Calculated properties

Q: What does DFT (r2SCAN) give for Pt2ZnAl(102) surface (space group P4/mmm, tetragonal) (top layer Pt2ZnAl, then Pt2ZnAl)?
A: The average surface stress (f_xx + f_yy)/2 (positive in tension) is 3.9 N/m.

Task: estimate the DFT (r2SCAN) result for the (100) surface of IrP2 (space group P21/c) (ending in P over Ir, from the bulk band edges).
Answer: EA 4.67 eV

Q: What does DFT (r2SCAN) give for rhodium dissolved at low concentration in WFeB (space group Pnma, orthorhombic) (remark: it replaces Fe)?
A: The enthalpy of solution at saturation is 1.14 eV, the change in volume on solute incorporation is 3.7 Å³ per solute atom and the impurity magnetic moment is 0.1 μ_B.

Task: estimate the r2SCAN with HSE06 band edges result for Pb vacancy in Pb5Zr4TiO15 (space group Cm) (site 2a at -0.0 0 0.8, in the growth that favours it most).
Answer: formation energy with the Fermi level at midgap 0.04 eV

Q: What does r2SCAN+rVV10 give for CaBi2O4(0001) surface (space group R-3m, rhombohedral) (top layer Bi, then O)?
A: The surface energy is 0.14 J/m^2.

Task: estimate the DFT (r2SCAN) result for the (110) surface of Mg3V2Al18 (space group Fd-3m) (ending in 1.5 Al (out of 5 Al) over half a plane of MgV, 2 Al, 3.5 Al (out of 5 Al) and Mg2VAl4).
Answer: average surface stress (f_xx + f_yy)/2 (positive in tension) 1.8 N/m

Task: estimate the r2SCAN+rVV10 with HSE06 band edges result for the V_Sb defect in Ge2Sb2Se5 (space group P-3m1, trigonal) (at the chemical potential limit most favorable to the defect) (remark: Its formation energy is below zero at every Fermi level, so either the crystal takes up this defect in bulk, or a competing phase that would limit it isn't listed).
Answer: formation energy with the Fermi level at midgap -1.05 eV

Q: What does DFT (r2SCAN) give for Ba2InIrO6(001) surface (space group C2/m, monoclinic) (top layer half a plane of In, then O, from the bulk band edges)?
A: The EA is 4.42 eV.

Task: estimate the r2SCAN with HSE06 band edges result for the Mg_Al defect in BaAl4O7 (space group Pmn21, orthorhombic) (4b site (0.25, 0.18, 0.47), under growth conditions most favorable to the defect).
Answer: formation energy with the Fermi level at midgap 0.76 eV

Task: estimate the r2SCAN with HSE06 band edges result for the S_As defect in ZnGaAsS (space group R3m, rhombohedral) (at the chemical potential limit most favorable to the defect).
Answer: defect formation energy of the +1 charge state for E_F at the valence band edge -0.48 eV, defect formation energy of the 0 charge state for E_F at the valence band edge 1.42 eV and defect formation energy of the -1 charge state for E_F at the valence band edge 3.53 eV

Task: estimate the r2SCAN with HSE06 band edges result for the Zn_i defect in 4H-ZnS (remark: further charges may be stable).
Answer: zero-phonon line (ZPL) for hole capture at q = +1 2.26 eV, lattice reorganization energy λ (h⁺ capture, initial q = +1) 0.84 eV, PL band maximum ħω_max for radiative capture of a VBM hole in charge state +1 1.42 eV and 300 K emission peak width (FWHM) for capture of a VBM hole by the +1 charge state 0.51 eV

Task: estimate the hybrid DFT (HSE06) result for the B_Mg–N_O center in MgO.
Answer: (0/-2) thermodynamic transition level above the valence band edge 6.23 eV and (0/-2) thermodynamic transition level below the conduction band edge 0.31 eV

Q: What does DFT (r2SCAN) give for N on O's site next to Nb on Zr's site in monoclinic ZrO2 (space group P21/c) (remark: N_O–Nb_Zr(+5) may not be converged)?
A: The metastable (+5/+4) thermodynamic transition level above the valence band edge is 0.59 eV.

Task: estimate the DFT (r2SCAN) result for C on N's site next to Ti on Al's site in wurtzite AlN (space group P63mc) (remark: C_N–Ti_Al(+4) may not be converged).
Answer: metastable (+4/+3) thermodynamic transition level above the valence band edge -0.52 eV

Q: What does r2SCAN with HSE06 band edges give for the Li_Mg defect in BiMgVO5 (space group P21/c, monoclinic)?
A: The number of unpaired spins in charge state +1 is 0.00, the number of unpaired spins in charge state 0 is 1 and the number of unpaired spins in charge state -1 is 0.00.

Task: estimate the hybrid DFT (HSE06) result for the N_O–Nb_Sn center in cassiterite (SnO2).
Answer: (+1/0) thermodynamic transition level above the valence band edge 1.39 eV and (+1/0) thermodynamic transition level below the conduction band edge 1.45 eV

Q: What does hybrid DFT (HSE06) give for the (101) surface of ZrP2S8 (space group P-4n2) (ending in half a plane of S over S, from the bulk band edges)?
A: The VBM depth below vacuum is 6.48 eV.

Task: estimate the r2SCAN with HSE06 band edges result for the H_i defect in ScInF4 (space group C2/c, monoclinic).
Answer: number of unpaired spins in charge state +1 0.00, number of unpaired spins in charge state 0 1 and number of unpaired spins in charge state -1 0.00

Task: estimate the DFT (r2SCAN) result for La6Co13Sn(103) surface (space group I4/mcm, tetragonal) (top layer Co, then La and 3 Co).
Answer: work function Φ 3.25 eV

Task: estimate the hybrid DFT (HSE06) result for the Mg_In defect in Li2In2SiSe6 (space group Cc, monoclinic) (position 4a, x/a = 0.02, y/b = 0.4, z/c = 0.31).
Answer: (+1/-1) thermodynamic transition level above the valence band edge 0.64 eV and (+1/-1) thermodynamic transition level below the conduction band edge 1.81 eV

Q: What does DFT (r2SCAN) give for the (110) surface of Sn6SiO8 (space group F-43m) (ending in 2 Sn over O)?
A: The outward relaxation of surface Sn atoms relative to the slab center is -0.31 Å.

Task: estimate the DFT (r2SCAN) result for Ag2Zn2F7(110) surface (space group Fd-3m, cubic) (top layer half a plane of F, then half a plane of AgZn, half a plane of F and AgZnF3).
Answer: site-projected magnetic moment of the outermost Ag atoms 0.14 μ_B

Q: What does r2SCAN with HSE06 band edges give for the Sn_P defect in BeSnP2 (space group I-42d, tetragonal) (at the chemical potential limit most favorable to the defect)?
A: The formation energy with the Fermi level at midgap is 1.73 eV.

Q: What does r2SCAN+rVV10 with HSE06 band edges give for the Ba_Rb defect in RbDyS2 (space group R-3m, rhombohedral) (at the chemical potential limit most favorable to the defect)?
A: The formation energy with the Fermi level at midgap is -0.86 eV.

Q: What does DFT (r2SCAN) give for the random-alloy phase of Ti0.5Fe0.5B (space group Pnma, orthorhombic)?
A: The site-averaged size of the atomic-sphere spin moment on titanium is 0.08 μ_B and the site-averaged size of the atomic-sphere spin moment on iron is 2.20 μ_B.

Q: What does DFT (r2SCAN) give for the (110) surface of Ga2SbP (space group I-42d) (ending in Ga over SbP)?
A: The surface energy is 0.68 J/m^2.

Task: estimate the DFT (r2SCAN) result for Y2Rh2In(112) surface (space group Immm, orthorhombic) (top layer Rh, then Y).
Answer: work function Φ 3.56 eV

Q: What does r2SCAN+rVV10 give for BiTeS(10-1) surface (space group C2/m, monoclinic) (top layer half a plane of S, then Bi)?
A: The average surface stress (f_xx + f_yy)/2 (positive in tension) is 0.6 N/m.

Q: What does r2SCAN with HSE06 band edges give for the Gd_Ca defect in CaGa2S4 (space group Fddd, orthorhombic) (position 8a, x/a = 0.12, y/b = 0.12, z/c = 0.12)?
A: The number of unpaired electrons outside 4f shells in charge state +1 is 0.00, the number of unpaired electrons outside 4f shells in charge state 0 is 1, the number of unpaired electrons outside 4f shells in charge state -1 is 0.00 and the number of unpaired electrons outside 4f shells in charge state -3 is 0.00.

Task: estimate the DFT (r2SCAN) result for LuCo2Ge2(101) surface (space group I4/mmm, tetragonal) (top layer Co, then Ge).
Answer: work function Φ 4.79 eV

Q: What does DFT (r2SCAN) give for UV2Al20(111) surface (space group Fd-3m, cubic) (top layer 3 Al, then 3 Al and U and, on the other side, top layer 6 Al, then 3 Al)?
A: The average surface energy is 1.30 J/m^2 and the directionally averaged mean tensile surface stress f is 1.6 N/m.

Task: estimate the DFT (r2SCAN) result for the (11-1) surface of Be2Sn2As3P (space group C2) (ending in As over Be, from the bulk band edges).
Answer: VBM depth below vacuum 5.08 eV